Simulation summary

r2SCAN predicts that Ca3In4Al2 [C2/m] has a per-atom electron population of the occupied In(5s) states of 1.2, a centre of gravity of the occupied In 5s states with respect to the Fermi energy of -6.04 eV, a per-atom electron population of the occupied In(5p) states of 2.6, a centre of gravity of the occupied In 5p states with respect to the Fermi energy of -2.46 eV, a per-atom electron population of the occupied Al(3p) states of 2.5 and a centre of gravity of the occupied Al 3p states with respect to the Fermi energy of -2.68 eV.